compound & symmetry & theory & result \\
\hline
LaZn3As3 & Pnma & HSE06 hybrid DFT & theoretical least direct gap 0.59 eV; theoretical band gap with spin-orbit coupling 0.37 eV \\
Li2 Sn1 Sr1 Te4 & No. 121 & HSE06+D3 & theoretical least direct gap 1.09 eV; theoretical band gap with spin-orbit coupling 1.08 eV; density 5.13 g/cm³; energy above competing phases 39 meV/atom \\
Ag1 Ga1 S4 Zn2 & No. 121 & HSE06+D3 & theoretical least direct gap 2.82 eV; theoretical band gap with spin-orbit coupling 2.81 eV; density 4.53 g/cm³; energy above competing phases 8 meV/atom \\
MgGeF6 & R-3 & HSE06 hybrid DFT & theoretical least direct gap 8.85 eV \\